Computed values

Calculations on RhIrP in P42/mmc, No. 131 with r²SCAN yield a density of 12.83 g/cm³, an energy above competing phases of -1 meV/atom, a cohesive energy of 5.98 eV/atom and a states at Fermi level of 0.27 per eV per atom.
Calculations on KGd2H2S2 in P63/mmc, No. 194 with r²SCAN yield a volume of 20 Å³ per atom.
Calculations on Zr5As3O in P63/mcm, No. 193 with r²SCAN yield a mean surface energy of the equilibrium shape of 1.33 J/m², a share of the equilibrium shape on its main form of face of 49 %, a flatness of the equilibrium shape of 1.24, an elongation of the equilibrium shape of 1, a sphericity of the equilibrium shape of 0.95 and a formation energy of a 5 nm particle of -1.350 eV per atom.
With the study of doping limits (r²SCAN, against HSE06's band edges), we obtain for GaAl3P4 in P63mc a p-type doping limit above the valence-band top of -0.41 eV, a n-type doping limit below the conduction-band bottom of -0.64 eV and a higher doping limit of -0.41 eV.
Calculations on Y4AgSi3As2 in R-3m, No. 166 with r²SCAN yield a magnetic moment of 0.0 μB per atom.
With r²SCAN+rVV10, we obtain for In2AsP in I-42d, No. 122 a formation energy of -0.4 eV per atom.
With r²SCAN, we obtain for CsGaOF2 (010) in Pbcm, No. 57 a surface energy of 0.2 J/m².
Calculations on MgCd2O3 in Cmc21, No. 36 with r²SCAN yield a density of 5.64 g/cm³, an energy above competing phases of 85 meV/atom and a cohesive energy of 3.81 eV/atom.
Calculations on TlY2CuO4 in P-3m1, No. 164 with HSEsol yield a formation energy of -2.5 eV per atom.
With HSE, we obtain for Hg2CdZnSe4 in I-42m a theoretical least direct gap of 0.73 eV, a theoretical band gap with spin-orbit coupling of 0.61 eV, a density of 6.73 g/cm³ and an energy above competing phases of 8 meV/atom.
Calculations on the (131) surface of Sc2W5B7 in Cmcm with r²SCAN yield a surface energy of 2.8 J/m².
Calculations on the (11-20) surface of TbPt3H in R3m with r²SCAN yield an adsorption energy of whole CH4 in r2SCAN of -0.30 eV.
Calculations on LiBiO3 in R-3, No. 148 with r²SCAN+rVV10 yield a magnetic moment of 0.0 μB per atom.
With r²SCAN, we obtain for Ni6GeB2 (121) in Immm, No. 71 (without spin polarization) a surface energy of 2.0 J/m².
With r²SCAN+D4, we obtain for HgMoO4 in C2/c, No. 15 a theoretical band gap of 2.5 eV.
With r²SCAN, we obtain for Mg2HgZnS4 in I-42m, No. 121 a volume of 23 Å³ per atom.